{"formula": "cubic Co2MnSi(110)/C-type gadolinium oxide (110)", "xc": "r²SCAN+rVV10", "shortest interatomic distance across the interface [Å]": 1.86, "interfacial dipole shift [eV]": 1.79}
{"formula": "A15 tungsten(100)/columbite-type calcium metaniobate (010)", "xc": "r²SCAN+rVV10", "shortest interatomic distance across the interface [Å]": 1.95, "interfacial dipole shift [eV]": 0.92}